Compound & Space group & Theory & Bulk modulus B_0 [GPa] & experiment \\
\hline
PbSc3N2 & P63/mmc & r2SCAN & 131 & - \\
cubic Zr6Co23 & Fm-3m, No. 225 & r2SCAN & 173 & - \\
V6AlSn & P4/mmm & r2SCAN & 132 & - \\
monoclinic Nd4B4O11F2 & C2/c, No. 15 & r2SCAN+rVV10 & 158 & - \\
tetragonal Y4Ni3Al16 & P4/mmm, No. 123 & r2SCAN & 97 & - \\
LuVO3 & Pnma & r2SCAN & 205 & - \\
orthorhombic V4BC2 & Cmcm, No. 63 & r2SCAN & 274 & - \\
cubic Mn3Ru & Fm-3m, No. 225 & r2SCAN & 130 & - \\
cubic La3AlBr3 & Pm-3m, No. 221 & r2SCAN & 43 & - \\
ilmenite-type LiAsO3 & - & r2SCAN & 105 & - \\
LaPdIn5 & P4/mmm & r2SCAN+rVV10 & 70 & - \\
Zr8N5 & R-3m & r2SCAN & 186 & - \\
tetragonal Ta4W & I4/m, No. 87 & r2SCAN+rVV10 & 223 & - \\
pyrochlore La2Hf2O7 & Fd-3m, No. 227 & PBEsol & 174 & - \\
orthorhombic Hf4NbGe4 & Pnma, No. 62 & r2SCAN & 150 & - \\
CsSbTeO6 & Imma & r2SCAN & 131 & - \\
triclinic Cu2ZnSiSeS3 & P1, No. 1 & r2SCAN+rVV10 & 86 & - \\
Pd3Se2 & R32 & r2SCAN & 98 & - \\
monoclinic Li4Ni3Ti3Sb2O16 & C2/m, No. 12 & r2SCAN+U & 123 & - \\
tetragonal YIn2Sn & P4/mmm, No. 123 & r2SCAN+rVV10 & 65 & - \\
cubic CaCd3Se4 & P-43m, No. 215 & r2SCAN+rVV10 & 48 & - \\
tetragonal Cd4ZnS5 & I-4, No. 82 & r2SCAN & 64 & - \\
bcc Fe & - & r2SCAN & 177 & bulk modulus 169.8 GPa (293 K, soft) \\
orthorhombic HgGeN2 & Pna2_1, No. 33 & r2SCAN & 157 & - \\
rhombohedral YScS2 & R-3m, No. 166 & PBEsol & 106 & - \\
tetragonal Na2HgGeTe4 & I-42m, No. 121 & r2SCAN & 22 & - \\
monoclinic Ba2Ag2Se3 & C2/m, No. 12 & r2SCAN+rVV10 & 47 & - \\
HfZn2Al & P4/mmm & r2SCAN & 115 & - \\
PbFeO(BO3) & Pnma & r2SCAN+U & 72 & - \\
monoclinic Mn6AlSi & C2/m, No. 12 & r2SCAN & 96 & - \\
AgSbSe & Pmn21 & r2SCAN & 57 & - \\
Ag2Ga2SeS3 & C2 & r2SCAN & 64 & - \\